Calculated properties

Within a mean-field microkinetic model on rev-vdW-DF2 (worse than guessing on published processes), thermal atomic layer deposition of iridium on Ir(111) with iridium acetylacetonate (Ir(acac)3) followed by HI and then H$_{2}$ (doses: 10 Pa for 2 s then 100 Pa for 10 s then 100 Pa for 10 s, with 5 s purges, acac: acetylacetonate) (remark: this model missed its lab check; the model has no sink for the precursor's carbon, so any that stays limits growth; no growth of Ir, with solid C favoured; that may be false, as this functional puts deposition too far uphill) is found to have a net growth per cycle of iridium at a deposition temperature of 200 °C of 0.10 atoms/nm².

Within a mean-field microkinetic model on RPBE//rev-vdW-DF2 (worse than guessing on published processes), thermal ALD of IrSi on Si-terminated IrSi(011) (axes b < a < c) from Ir(acac)3, then Si2Cl6, then H2 (doses: 10 Pa for 2 s then 100 Pa for 10 s then 100 Pa for 10 s, with 5 s purges, acac: acetylacetonate) (remark: this model missed its lab check; growth from the precursor alone may be false; the model has no sink for the precursor's carbon, so any that stays limits growth; no growth of IrSi; that may be false, as this functional puts deposition too far uphill) is found to have a net growth per cycle of iridium at a deposition temperature of 400 °C of 0.00 atoms/nm² and a net growth per cycle of silicon at a deposition temperature of 400 °C of 0.00 atoms/nm².